First-principles data

With PBEsol ΔSCF on r2SCAN geometries, we obtain for a F–N defect pair (F_O–N_O) in zircon-type hafnium silicate (charge 0, atom: F with 1 Si at 1.72 Å and 2 Hf at 2.20 to 2.60 Å, part of the defect) (remark: such values missed their lab check, which had only other elements) a core-level F 1s binding-energy shift (relative to F on O's site at charge +1) of -0.91 eV.
Calculations on an F atom (in F4HMoO; bonded to Mo; accepting an H bond from O; one of 4 alike) of the adsorbed product of the step O-MoF5* + H2O → O-MoF4(OH)* + HF (earlier: MoF6 binds at O-H and loses F as HF) on amorphous InGaZnO4 with 6.9 OH per nm² (coverage 0.86 per nm²) with r2SCAN ΔSCF on r2SCAN+rVV10 geometries (remark: not checked against measurements; one small patch, and a learned potential made the glass; the surface is metastable, as it has a lower form; the product may have lower forms) yield a core-level F 1s binding-energy shift (relative to F bonded to Mo in gaseous MoF6) of -3.67 eV, an initial-state part of the F 1s shift (relative to F bonded to Mo in gaseous MoF6) of -2.42 eV and a final-state (screening) part of the F 1s shift (relative to F bonded to Mo in gaseous MoF6) of -1.25 eV.
Calculations on an F atom (no bond to the surface; accepting 3 H bonds from N) of reacted HF (split into F (with no bond to the surface) and H (on N)) on GaN(10-10) with one NH2 on each surface Ga atom and one H on each surface N atom (at a coverage of 1.01/nm²) with r2SCAN ΔSCF on r2SCAN+rVV10 geometries (remark: not checked against measurements; other products may be lower) yield a core-level F 1s binding-energy shift (relative to F bonded to H in gaseous HF) of -7.52 eV, an initial-state part of the F 1s shift (relative to F bonded to H in gaseous HF) of -3.74 eV and a final-state (screening) part of the F 1s shift (relative to F bonded to H in gaseous HF) of -3.78 eV.
With r2SCAN ΔSCF on r2SCAN+rVV10 geometries, we obtain for an F atom (bonded to 3 Pd of the surface; one of 2 alike) of reacted F2 (split into 2 × F (on Pd)) on adsorbate-free Pd(111) (at a coverage of 0.95/nm²) (remark: not checked against measurements; other products may be lower) a core-level F 1s binding-energy shift (relative to F bonded to F in gaseous F2, after adding the adsorbate-free surface's work function) of -9.48 eV, an initial-state part of the F 1s shift (relative to F bonded to F in gaseous F2, after adding the adsorbate-free surface's work function) of -3.91 eV and a final-state (screening) part of the F 1s shift (relative to F bonded to F in gaseous F2, after adding the adsorbate-free surface's work function) of -5.57 eV.
Calculations on an F atom (in C4F6; bonded to C; F-C 1.36 Å; one of 4 alike) of reacted hexafluorobutadiene (inserted into a surface Si-O bond) on dehydrated a-SiO2 surface carrying free OH groups (1.4 per nm²) alongside strained, exposed Si atoms (at a coverage of 0.69/nm²) with r2SCAN ΔSCF on r2SCAN+rVV10 geometries (remark: not checked against measurements; one small patch, and a learned potential made the glass; the surface is metastable, as it has a lower form; other products may be lower) yield a core-level F 1s binding-energy shift (relative to F bonded to C in gaseous C4F6, a weighted mean over 6 such atoms) of -1.09 eV, an initial-state part of the F 1s shift (relative to F bonded to C in gaseous C4F6, a weighted mean over 6 such atoms) of -0.27 eV and a final-state (screening) part of the F 1s shift (relative to F bonded to C in gaseous C4F6, a weighted mean over 6 such atoms) of -0.82 eV.
With PBEsol ΔSCF on r2SCAN+rVV10 geometries, we obtain for an F atom (in F5W; bonded to W; F-W 1.83 Å; one of 2 alike) of reacted WF6 (split into F5W (on In and O) and F (on In)) on In2O3(111) (bixbyite, clean surface) (at a coverage of 0.56/nm²) (remark: not checked against measurements; other products may be lower; less sure, as electrons probably drifted into a level that the hole pulls down) a core-level F 1s binding-energy shift (relative to F bonded to W in gaseous WF6) of -1.83 eV.
Calculations on an F atom (in F5Mo; bonded to Mo, and to Zn of the surface; F-Mo 1.98 Å, F-surface Zn 2.13 Å) of reacted MoF6 (split into F5MoO (with O from the slab, on Zn) and F (on Zn)) on fluorinated wurtzite ZnO(10-10), with 11.9 F per nm² (coverage 0.75 per nm²) with PBEsol ΔSCF on r2SCAN+rVV10 geometries (remark: not checked against measurements; the surface is metastable, as it has a lower form; other products may be lower) yield a core-level F 1s binding-energy shift (relative to F bonded to Mo in gaseous MoF6) of -1.40 eV.
Calculations on a Be–F defect pair (Be_Si–F_i) in 4H-silicon carbide (4H polytype, charge -1, on the Si site with 4 C at 1.89 to 1.90 Å, atom: F with 1 C at 1.46 Å and 1 Be at 1.54 Å, part of the defect) with r2SCAN ΔSCF (remark: such values missed their lab check, which had only other elements) yield a core-level F 1s binding-energy shift (relative to F on C's site at charge +1) of -1.27 eV, an initial-state part of the F 1s shift (relative to F on C's site at charge +1) of -1.32 eV and a final-state (screening) part of the F 1s shift (relative to F on C's site at charge +1) of 0.05 eV.
With PBEsol ΔSCF on r2SCAN+rVV10 geometries, we obtain for an F atom (in C2F3O2; bonded to C; one of 3 alike) of reacted CF3COOH (split into C2F3O2 (on Zr) and H (on O)) on bare monoclinic ZrO2(-111) (coverage 0.75 per nm²) (remark: not checked against measurements; other products may be lower) a core-level F 1s binding-energy shift (relative to F bonded to C in gaseous CF3COOH) of -1.56 eV.
Calculations on an F atom (in C5HF6O2; bonded to C; one of 6 alike) of reacted hexafluoroacetylacetone (enol) (split into C5HF6O2 (on Y) and H (on O)) on bixbyite-phase Y2O3(111) after hydroxylation, with 3.1 OH/nm² in bridging positions (at a coverage of 0.52/nm²) with r2SCAN ΔSCF on r2SCAN+rVV10 geometries (remark: not checked against measurements; other products may be lower) yield a core-level F 1s binding-energy shift (relative to F bonded to C in gaseous Hhfac, a mean over 6 such atoms) of -1.55 eV, an initial-state part of the F 1s shift (relative to F bonded to C in gaseous Hhfac, a mean over 6 such atoms) of -0.75 eV and a final-state (screening) part of the F 1s shift (relative to F bonded to C in gaseous Hhfac, a mean over 6 such atoms) of -0.80 eV.
With HSE06 ΔSCF on r2SCAN+rVV10 geometries, we obtain for an F atom (bonded to C; one of 2 alike) of intact adsorbed CHF3 on clean β-Si3N4(0001) slab (at a coverage of 0.67/nm²) (remark: not checked against measurements; the surface is metastable, as it has a lower form; at best metastable, as a reacted form is lower; less sure, as electrons probably drifted into a level that the hole pulls down) a core-level F 1s binding-energy shift (relative to F bonded to C in gaseous CHF3) of 0.59 eV.
Calculations on an F atom (bonded to W; one of 2 alike) of intact adsorbed WF6 on pristine monoclinic HfO2(001) (at a coverage of 0.95/nm²) with r2SCAN ΔSCF on r2SCAN+rVV10 geometries (remark: not checked against measurements; the surface is metastable, as it has a lower form; at best metastable, as a reacted form is lower; a bond of the surface opens; less sure, as electrons probably drifted into a level that the hole pulls down) yield a core-level F 1s binding-energy shift (relative to F bonded to W in gaseous WF6) of -1.41 eV and a final-state (screening) part of the F 1s shift (relative to F bonded to W in gaseous WF6) of -1.36 eV.
Calculations on an F atom (in F3S, which has no bond to the surface; bonded to S; F-S 1.58 Å; one of 2 alike) of reacted SF6 (split into F3S (with no bond to the surface), 2 × F (on In) and F (on P)) on clean (110)-oriented InP surface (at a coverage of 0.68/nm²) with r2SCAN ΔSCF on r2SCAN+rVV10 geometries (remark: not checked against measurements; other products may be lower; less sure, as electrons probably drifted into a level that the hole pulls down) yield a core-level F 1s binding-energy shift (relative to F bonded to S in gaseous SF6) of -2.04 eV and a final-state (screening) part of the F 1s shift (relative to F bonded to S in gaseous SF6) of -2.29 eV.
With PBEsol ΔSCF on r2SCAN+rVV10 geometries, we obtain for an F atom (bonded to Si of the surface) of reacted F2 (split into CH3F (with CH3 from the slab, with no bond to the surface) and F (on Si)) on Si(111), with one CH3 on each top Si atom (coverage 0.87 per nm²) (remark: not checked against measurements; other products may be lower) a core-level F 1s binding-energy shift (relative to F bonded to F in gaseous F2) of -7.44 eV.
Calculations on an Al–F defect pair (Al_Si–F_O) in sinoite (disilicon dinitride oxide) (charge 0, atom: F with 1 Si at 1.70 Å and 1 Al at 1.83 Å, part of the defect) with HSE06 ΔSCF on r2SCAN geometries (remark: such values missed their lab check, which had only other elements) yield a core-level F 1s binding-energy shift (relative to F on O's site at charge +1) of -0.80 eV.
With PBEsol ΔSCF on r2SCAN geometries, we obtain for Bi on Ge's site next to interstitial F in diamond-cubic Ge [Fd-3m] (at the measured lattice, charge 0, atom: F with 4 Ge at 1.94 to 2.51 Å, part of the defect) (remark: such values missed their lab check, which had only other elements; one k-point can split like atoms by about 0.3 eV) a core-level F 1s binding-energy shift (relative to interstitial F at charge -1) of 1.25 eV.
With PBEsol ΔSCF on r2SCAN geometries, we obtain for a La–F defect pair (La_Ca–F_i) in fluorite calcium fluoride (charge 0, atom: F with 3 Ca at 2.38 to 2.42 Å and 1 La at 2.46 Å, 2.5 Å from the defect) (remark: such values missed their lab check, which had only other elements) a core-level F 1s binding-energy shift (relative to the perfect crystal) of 0.26 eV.
With r2SCAN ΔSCF on r2SCAN+rVV10 geometries, we obtain for an F atom (in F5W; bonded to W; accepting 2 H bonds from N; one of 4 alike) of reacted WF6 (split into F5H2NW (with NH2 from the slab, on N) and F (on Al)) on AlN(10-10) with one NH2 on each surface Al atom and one H on each surface N atom (at a coverage of 1.08/nm²) (remark: not checked against measurements; other products may be lower) a core-level F 1s binding-energy shift (relative to F bonded to W in gaseous WF6) of -4.17 eV, an initial-state part of the F 1s shift (relative to F bonded to W in gaseous WF6) of -2.89 eV and a final-state (screening) part of the F 1s shift (relative to F bonded to W in gaseous WF6) of -1.28 eV.
With r2SCAN ΔSCF on r2SCAN+rVV10 geometries, we obtain for an F atom (bonded to C; one of 6 alike) of intact adsorbed hexafluoroacetylacetone (enol) on adsorbate-free Cu(111) (at a coverage of 1.14/nm²) (remark: not checked against measurements) a core-level F 1s binding-energy shift (relative to F bonded to C in gaseous Hhfac, a mean over 6 such atoms, after adding the adsorbate-free surface's work function) of -2.30 eV, an initial-state part of the F 1s shift (relative to F bonded to C in gaseous Hhfac, a mean over 6 such atoms, after adding the adsorbate-free surface's work function) of -0.34 eV and a final-state (screening) part of the F 1s shift (relative to F bonded to C in gaseous Hhfac, a mean over 6 such atoms, after adding the adsorbate-free surface's work function) of -1.96 eV.
Calculations on a F–vacancy defect pair (F_O–Vac_Ti) in tetragonal strontium titanate (charge -3, on the O site with 2 Ti at 1.96 Å and 4 Sr at 2.67 to 2.85 Å, atom: F with 1 Ti at 2.03 Å and 4 Sr at 2.54 to 2.79 Å, part of the defect) with HSE06 ΔSCF on r2SCAN geometries (remark: such values missed their lab check, which had only other elements) yield a core-level F 1s binding-energy shift (relative to F on O's site at charge +1) of -0.95 eV.
Calculations on a F-on-Te substitution in cubic cadmium telluride (charge -1, atom: F with 2 Cd at 2.21 to 2.22 Å, part of the defect) with HSE06 ΔSCF on r2SCAN geometries (remark: such values missed their lab check, which had only other elements) yield a core-level F 1s binding-energy shift (relative to F on Te's site at charge +1) of -0.78 eV.
With PBEsol ΔSCF on r2SCAN+rVV10 geometries, we obtain for an F atom (bonded to 2 Al of the surface) of reacted NF3 (split into N (on Al) and 3 × F (on Al)) on adsorbate-free Al(111) (at a coverage of 0.91/nm²) (remark: not checked against measurements; other products may be lower) a core-level F 1s binding-energy shift (relative to F bonded to N in gaseous NF3, after adding the adsorbate-free surface's work function) of -4.67 eV.
Calculations on an F atom (bonded to Hf) of intact adsorbed HfF4 on TiO2(001) (anatase, hydroxylated, terminal OH at 4.7 nm⁻²) (at a coverage of 0.78/nm²) with PBEsol ΔSCF on r2SCAN+rVV10 geometries (remark: not checked against measurements; the real surface's full reconstruction is left out) yield a core-level F 1s binding-energy shift (relative to F bonded to Hf in gaseous HfF4) of -2.93 eV.
Calculations on an F atom (bonded to W, and to Co of the surface; F-W 1.94 Å, F-surface Co 2.14 Å; one of 2 alike) of intact adsorbed WF6 on adsorbate-free Co(0001) (at a coverage of 1.19/nm²) with RPBE ΔSCF on r2SCAN+rVV10 geometries (remark: not checked against measurements; partly dissociated, with a bond stretched by over 18%) yield a core-level F 1s binding-energy shift (relative to F bonded to W in gaseous WF6, after adding the adsorbate-free surface's work function) of -4.04 eV.
Calculations on an F atom (in a molecule with no bond to the surface; bonded to C; one of 6 alike) of intact adsorbed hexafluoroacetylacetone (enol) on hydroxylated α-Al2O3(0001), with 15.3 bridging OH per nm² (coverage 0.73 per nm²) with HSE06 ΔSCF on r2SCAN+rVV10 geometries (remark: not checked against measurements; at best metastable, as a reacted form is lower; less sure, as electrons probably drifted into a level that the hole pulls down) yield a core-level F 1s binding-energy shift (relative to F bonded to C in gaseous Hhfac, a mean over 6 such atoms) of -0.97 eV.
With all-electron r2SCAN ΔSCF on r2SCAN+rVV10 geometries, we obtain for an F atom (bonded to Br; F-Br 1.83 Å; one of 2 alike) of gaseous bromine trifluoride (BrF3) (molecule in isolation) a core-level F 1s binding-energy shift (relative to F bonded to H in gaseous HF) of -2.35 eV.
With r2SCAN ΔSCF on r2SCAN+rVV10 geometries, we obtain for an F atom (in ClF; bonded to Cl) of reacted ClF3 (split into ClF (on La) and 2 × F (on La)) on unfunctionalized (0001) face of hexagonal La2O3 (at a coverage of 0.83/nm²) (remark: not checked against measurements; other products may be lower; a little less sure, as it converged slowly) a core-level F 1s binding-energy shift (relative to F bonded to Cl in gaseous ClF3, a mean over 3 such atoms) of -3.55 eV and a final-state (screening) part of the F 1s shift (relative to F bonded to Cl in gaseous ClF3, a mean over 3 such atoms) of -2.56 eV.
Calculations on an F atom (bonded to Pt of the surface) of adsorbed atomic F on adsorbate-free Pt(111) (at a coverage of 0.94/nm²) with r2SCAN ΔSCF on r2SCAN+rVV10 geometries (remark: not checked against measurements) yield a core-level F 1s binding-energy shift (relative to F bonded to H in gaseous HF, after adding the adsorbate-free surface's work function) of -7.18 eV, an initial-state part of the F 1s shift (relative to F bonded to H in gaseous HF, after adding the adsorbate-free surface's work function) of -1.16 eV and a final-state (screening) part of the F 1s shift (relative to F bonded to H in gaseous HF, after adding the adsorbate-free surface's work function) of -6.02 eV.
With r2SCAN ΔSCF on r2SCAN+rVV10 geometries, we obtain for an F atom (in F3Si; bonded to Si) of reacted SiF4 (split into F3Si (on Ta) and F (on Ta)) on adsorbate-free Ta(110) (at a coverage of 0.81/nm²) (remark: not checked against measurements; other products may be lower) a core-level F 1s binding-energy shift (relative to F bonded to Si in gaseous SiF4, after adding the adsorbate-free surface's work function) of -3.76 eV, an initial-state part of the F 1s shift (relative to F bonded to Si in gaseous SiF4, after adding the adsorbate-free surface's work function) of -0.80 eV and a final-state (screening) part of the F 1s shift (relative to F bonded to Si in gaseous SiF4, after adding the adsorbate-free surface's work function) of -2.96 eV.
With PBEsol ΔSCF on r2SCAN+rVV10 geometries, we obtain for an F atom (bonded to 2 W of the surface; one of 2 alike) of reacted CF3 (split into CF (on W) and 2 × F (on W)) on adsorbate-free W(110) (at a coverage of 0.88/nm²) (remark: not checked against measurements; other products may be lower) a core-level F 1s binding-energy shift (relative to F bonded to H in gaseous HF, after adding the adsorbate-free surface's work function) of -4.84 eV.
Calculations on an F atom (bonded to S, and to Ru of the surface; one of 2 alike) of intact adsorbed SF4 on adsorbate-free Ru(0001) (at a coverage of 0.99/nm²) with r2SCAN ΔSCF on r2SCAN+rVV10 geometries (remark: not checked against measurements; at best metastable, as a reacted form is lower) yield a core-level F 1s binding-energy shift (relative to F bonded to S in gaseous SF4, F-S 1.66 Å, after adding the adsorbate-free surface's work function) of -3.93 eV, an initial-state part of the F 1s shift (relative to F bonded to S in gaseous SF4, F-S 1.66 Å, after adding the adsorbate-free surface's work function) of -0.15 eV and a final-state (screening) part of the F 1s shift (relative to F bonded to S in gaseous SF4, F-S 1.66 Å, after adding the adsorbate-free surface's work function) of -3.78 eV.
Calculations on an F atom (bonded to Ta; F-Ta 1.85 Å; one of 2 alike) of intact adsorbed TaF5 on Ir(111)-(2×2) with 0.25 ML of O in fcc sites (at a coverage of 0.98/nm²) with r2SCAN ΔSCF on r2SCAN+rVV10 geometries (remark: not checked against measurements; a bond of the surface opens) yield a core-level F 1s binding-energy shift (relative to F bonded to Ta in gaseous TaF5, a mean over 5 such atoms, after adding the adsorbate-free surface's work function) of -3.12 eV, an initial-state part of the F 1s shift (relative to F bonded to Ta in gaseous TaF5, a mean over 5 such atoms, after adding the adsorbate-free surface's work function) of -1.15 eV and a final-state (screening) part of the F 1s shift (relative to F bonded to Ta in gaseous TaF5, a mean over 5 such atoms, after adding the adsorbate-free surface's work function) of -1.97 eV.